Simulation summary

Be4Li2NaKSb2P2 (Cm) by DFT (r2SCAN) (remark: doubtful: the cell and its end members may not have kept one structure) -> alloy formation enthalpy from the C2/m parent compounds KNaLi2Be4P4 and KNaLi2Be4Sb4 33.45 meV per atom